Calculated properties

P-type carriers in tetragonal Ag₂InGaTe₄ (silver indium gallium telluride) (space group I4̄, No. 82) was studied in HSE06 + spin-orbit coupling, where its highest power factor over relaxation time (300 K) equals 5.3 ×10¹⁰ W/(m K² s), its highest power factor over relaxation time (600 K) equals 16 ×10¹⁰ W/(m K² s) and its highest power factor over relaxation time (900 K) equals 30 ×10¹⁰ W/(m K² s).

Within r²SCAN + spin-orbit coupling, electrons in CaAlB3O7 (space group Cmme) is found to have a highest power factor over relaxation time (300 K) of 4.1 ×10¹⁰ W/(m K² s), a highest power factor over relaxation time (600 K) of 12 ×10¹⁰ W/(m K² s) and a highest power factor over relaxation time (900 K) of 23 ×10¹⁰ W/(m K² s).

Within HSE06 + spin-orbit coupling, n-type carriers in monoclinic CdBeSe₂ (cadmium beryllium selenide) (space group Cm, No. 8) is found to have a highest power factor over relaxation time (300 K) of 1.7 ×10¹⁰ W/(m K² s), a highest power factor over relaxation time (600 K) of 4.6 ×10¹⁰ W/(m K² s) and a highest power factor over relaxation time (900 K) of 8.2 ×10¹⁰ W/(m K² s).

Within HSE06 + spin-orbit coupling, p-type carriers in chalcopyrite cadmium tin arsenide is found to have a highest power factor over relaxation time (300 K) of 7.2 ×10¹⁰ W/(m K² s), a highest power factor over relaxation time (600 K) of 26 ×10¹⁰ W/(m K² s) and a highest power factor over relaxation time (900 K) of 51 ×10¹⁰ W/(m K² s).

Within HSE06 + spin-orbit coupling, electrons in LaMgSn2 (space group I-42m) is found to have a highest power factor over relaxation time (300 K) of 0.10 ×10¹⁰ W/(m K² s) and a highest power factor over relaxation time (600 K) of 0.0061 ×10¹⁰ W/(m K² s).

Within r²SCAN + spin-orbit coupling, p-type carriers in Pd₂In₂O₇ pyrochlore is found to have a highest power factor over relaxation time (300 K) of 20 ×10¹⁰ W/(m K² s), a highest power factor over relaxation time (600 K) of 44 ×10¹⁰ W/(m K² s) and a highest power factor over relaxation time (900 K) of 54 ×10¹⁰ W/(m K² s).

P-type carriers in orthorhombic zinc orthostannate (Zn₂SnO₄) (space group Cmmm, No. 65) was studied in r²SCAN + spin-orbit coupling (remark: The undoped crystal's own electrons and holes change the coefficient by 10 μV/K or more up to 10¹⁸ per cm³ at 900 K, and the second set's often at heavier doping and lower temperature too. Those values hang on the gap, and on giving electrons and holes the same relaxation time. r2SCAN usually makes a gap too narrow. HSE06 gives these bands a gap of 2.49 eV), where its highest power factor over relaxation time (300 K) equals 27 ×10¹⁰ W/(m K² s), its highest power factor over relaxation time (600 K) equals 48 ×10¹⁰ W/(m K² s) and its highest power factor over relaxation time (900 K) equals 59 ×10¹⁰ W/(m K² s).

N-type carriers in monoclinic CaBiO₃ (calcium bismuth oxide) (space group P2₁/c, No. 14) was studied in r²SCAN + spin-orbit coupling (remark: The undoped crystal's own electrons and holes change the coefficient by 10 μV/K or more up to 10¹⁸ per cm³ at 900 K, and the second set's often at heavier doping and lower temperature too. Those values hang on the gap, and on giving electrons and holes the same relaxation time. r2SCAN usually makes a gap too narrow. HSE06 gives these bands a gap of 1.44 eV), where its highest power factor over relaxation time (with a coefficient of at least 100 microvolt per K, 300 K) equals 5.2 ×10¹⁰ W/(m K² s) and its highest power factor over relaxation time (with a coefficient of at least 100 microvolt per K, 600 K) equals 26 ×10¹⁰ W/(m K² s).

Within r²SCAN + spin-orbit coupling, holes in CsTmS2 (space group R-3m) is found to have a highest power factor over relaxation time (300 K) of 7.5 ×10¹⁰ W/(m K² s), a highest power factor over relaxation time (600 K) of 27 ×10¹⁰ W/(m K² s) and a highest power factor over relaxation time (900 K) of 49 ×10¹⁰ W/(m K² s).

Electrons in La4N2Se3 (space group C2/c) was studied in r²SCAN + spin-orbit coupling, where its highest power factor over relaxation time (300 K) equals 8.6 ×10¹⁰ W/(m K² s), its highest power factor over relaxation time (600 K) equals 16 ×10¹⁰ W/(m K² s) and its highest power factor over relaxation time (900 K) equals 21 ×10¹⁰ W/(m K² s).

N-type carriers in rhombohedral holmium oxyfluoride was studied in HSE06, where its highest power factor over relaxation time (300 K) equals 19 ×10¹⁰ W/(m K² s), its highest power factor over relaxation time (600 K) equals 36 ×10¹⁰ W/(m K² s) and its highest power factor over relaxation time (900 K) equals 50 ×10¹⁰ W/(m K² s).

Within r²SCAN + spin-orbit coupling, p-type carriers in cubic Au₃NbTe₄ (gold niobium telluride) (space group P4̄3m, No. 215) (remark: The undoped crystal's own electrons and holes change the coefficient by 10 μV/K or more up to 10¹⁸ per cm³ at 900 K, and the second set's often at heavier doping and lower temperature too. Those values hang on the gap, and on giving electrons and holes the same relaxation time. r2SCAN usually makes a gap too narrow. HSE06 gives these bands a gap of 1.46 eV) is found to have a highest power factor over relaxation time (with a coefficient of at least 100 microvolt per K, 300 K) of 4.5 ×10¹⁰ W/(m K² s) and a highest power factor over relaxation time (with a coefficient of at least 100 microvolt per K, 600 K) of 30 ×10¹⁰ W/(m K² s).

Within HSE06 + spin-orbit coupling, n-type carriers in orthorhombic Rb₂SnAs₂ (rubidium tin arsenide) (space group Ibam, No. 72) is found to have a highest power factor over relaxation time (300 K) of 18 ×10¹⁰ W/(m K² s), a highest power factor over relaxation time (600 K) of 37 ×10¹⁰ W/(m K² s) and a highest power factor over relaxation time (900 K) of 53 ×10¹⁰ W/(m K² s).

Within r²SCAN + spin-orbit coupling, n-type carriers in monoclinic LaTa₃O₉ (lanthanum tantalum oxide) (space group C2/m, No. 12) is found to have a highest power factor over relaxation time (300 K) of 11 ×10¹⁰ W/(m K² s), a highest power factor over relaxation time (600 K) of 25 ×10¹⁰ W/(m K² s) and a highest power factor over relaxation time (900 K) of 38 ×10¹⁰ W/(m K² s).

N-type carriers in monoclinic CuInSeS (space group Cc, No. 9) was studied in r²SCAN + spin-orbit coupling (remark: The undoped crystal's own electrons and holes change the coefficient by 10 μV/K or more up to 10¹⁸ per cm³ at 600 K and up to 10¹⁹ at 900 K, and the second set's often at heavier doping and lower temperature too. Those values hang on the gap, and on giving electrons and holes the same relaxation time. r2SCAN usually makes a gap too narrow. HSE06 gives these bands a gap of 1.00 eV), where its highest power factor over relaxation time (with a coefficient of at least 100 microvolt per K, 900 K) equals 5.1 ×10¹⁰ W/(m K² s).

Within HSE06 + spin-orbit coupling, electrons in Li3BS3 (space group Pnma) is found to have a highest power factor over relaxation time (300 K) of 10 ×10¹⁰ W/(m K² s), a highest power factor over relaxation time (600 K) of 21 ×10¹⁰ W/(m K² s) and a highest power factor over relaxation time (900 K) of 24 ×10¹⁰ W/(m K² s).